Computed values

| Compound | Symmetry | System | Method | Remark | Result |
|---|---|---|---|---|---|
| CHCCHCHO on Rh(100) | - | - | RPBE//rev-vdW-DF2 | the same calculation in rev-vdW-DF2 missed its lab check | formation energy (against CH4(g), H2O(g) and H2(g)) 5.43 eV |
| the gas-phase protolysis Hf(CH3O)2(OH)2 + H2O → Hf(CH3O)(OH)3 + CH3OH | - | - | ωB97M-V//ωB97X-D3(BJ) | - | Eckart tunneling factor at the highest transition state (100 °C) 1; Eckart tunneling factor at the highest transition state (200 °C) 1; Eckart tunneling factor at the highest transition state (300 °C) 1; Eckart tunneling factor at the highest transition state (400 °C) 1 |
| amorphous GaZnO_x (Ga/Zn = 2/1) | - | O atom (bonded to 2 Ga and 2 Zn; 2.38 Å from the defect) at an O vacancy holding two H (charge +2; as one H on metal and a hydroxyl; the missing O was bonded to 2 Ga and 2 Zn; nearest metals Ga at 1.7 Å, Ga at 2.3 Å, Zn at 2.4 Å, Zn at 2.5 Å and Ga at 3.5 Å) | DFT-r2SCAN | not checked against measurements; a learned potential made the glass; without the cell's charged background, about 0.2 eV higher per unit of positive charge; with the core hole its sign may differ | initial-state O 1s binding-energy shift (relative to its element's mean in the defect-free film) -0.05 eV; initial-state O 1s binding-energy shift (relative to the same atom without the defect) 0.54 eV |
| the aqueous equilibrium [Ga(NO3)2(H2O)4]⁺ + NO3⁻ ⇌ [Ga(NO3)3(H2O)3] + H2O | - | ligand, in any protonation state: nitrate | ωB97M-V/SMD//B3LYP-D4 with no outer waters | this method missed its lab check; the method's mean absolute error on like measurements is 9.3 log units | log10 of the binding constant at 25 °C 1.4; standard Gibbs energy of reaction at 25 °C -8.2 kJ/mol |
| rutile SnO2 | P42/mnm | Cr on Sn's site, charge +2, spin 1, about C2v symmetry, nucleus: Sn with 6 O at 2.05 to 2.16 Å, 3.73 Å from the atom with the most spin, mean of 4 alike | PBEsol on HSE06 geometries | the isotropic part lacks core polarization | isotropic ¹¹⁹Sn hyperfine coupling a -27.1 MHz; axial ¹¹⁹Sn hyperfine coupling b (A∥ = a + 2b) -1.61 MHz |
| InGaZnO4 | P2/m, monoclinic | complex formed by substitutional N on the O site and substitutional N on the O site, Ga and Zn ordered in rows, charge +2, spin 1, on the O site with 2 Ga and 2 Zn at a mean 1.99 Å and the O site with 3 In and 1 Zn at a mean 2.12 Å, about C1 symmetry, nucleus: N with 1 N at 1.29 Å, 1 Ga at 2.00 Å and 2 Zn at 2.08 to 2.19 Å, part of the defect, 1.29 Å from the atom with the most spin | DFT-HSE06 | the ground state is unsure | isotropic ¹⁴N hyperfine coupling a 12.8 MHz; axial ¹⁴N hyperfine coupling b (A∥ = a + 2b) -9.28 MHz; quadrupole coupling eQVzz/h of ¹⁴N 1.29 MHz; field-gradient asymmetry η 0.58; net spin on the atom (in its Voronoi cell) 0.684 electrons; net s spin on the atom (in its PAW sphere) 0.017 electrons |
| pristine surface of amorphous Al2O3 | - | O atom (bonded to H and C, and to Al of the surface) of intact adsorbed MeOH, 0.90 nm⁻² coverage | HSE06 ΔSCF on r²SCAN+rVV10 geometries | one small patch, and a learned potential made the glass; at best metastable, as a reacted form is lower | core-level O 1s binding energy (from the vacuum level of the adsorbate-free surface, calibrated to one measured line) 541.04 eV; core-level O 1s binding-energy shift (relative to the substrate's own line) 4.22 eV |
| monoclinic HfO2 | - | complex formed by substitutional W on the Hf site and a H interstitial, M_tot = 1 μ_B at q = -2, M_tot = 0 μ_B at q = -3 | DD-r²SCAN | - | transition level above valence band (-2/-3) 5.76 eV; transition level below conduction band (-2/-3) 0.82 eV |
| O vacancy near the interface of SiO2 on the (0001) and (000-1) faces of 4H-SiC | - | 3.1 Å into the amorphous SiO2 from interface 1, the Si face, (0001), of 4H-SiC against SiO2, total charge 0, reaction: Si-Si + NH3 → Si-NH2 + H-Si | HISS | one path at one site in one model; the bonds that change differ from those named; an end point may not be fully relaxed; not checked against measurements | energy of the transition state relative to the neutral site alone and NH3 in the gas 1.98 eV |
| gas-phase protolysis Ni(EtCp)2 + HCOOH → Ni(EtCp)(HCOO) + EtCpH | - | EtCpH: 1-ethylcyclopentadiene | transition-state theory with Eckart tunneling on r²SCAN-D4//ωB97X-D3(BJ) | the same calculation in ωB97M-V missed its lab check on rates | log10 of the rate constant in cm³ molecule⁻¹ s⁻¹ (100 °C, high-pressure limit) -20.9; log10 of the rate constant in cm³ molecule⁻¹ s⁻¹ (200 °C, high-pressure limit) -19.6; log10 of the rate constant in cm³ molecule⁻¹ s⁻¹ (300 °C, high-pressure limit) -18.8; log10 of the rate constant in cm³ molecule⁻¹ s⁻¹ (400 °C, high-pressure limit) -18.2 |
| reaction Co(iPr-amd)2* + H* → Co(iPr-amd)* + HiPr-amd* on Si-terminated CoSi2(111) | - | HiPr-amd: N,N'-diisopropylacetamidine, iPr-amd: N,N'-diisopropylacetamidinate | harmonic transition-state theory on rev-vdW-DF2 | this method missed its lab check on barriers; the saddle is only one stage's, and another may be higher; DFT didn't follow the whole path | log10 of the forward rate constant in s⁻¹ (200 °C, per site at unit coverages) 0.6; log10 of the forward rate constant in s⁻¹ (300 °C, per site at unit coverages) 2.4; log10 of the forward rate constant in s⁻¹ (400 °C, per site at unit coverages) 3.8 |
| hydroxyl-terminated MgO(111) slab (13.1 bridging OH/nm²) that has adsorbed 2.2 HCl/nm² | - | A = 0.92 nm² per surface cell | r²SCAN+rVV10 | - | mean Bader charge (added Cl held by hydrogen bonds alone) -0.69 e |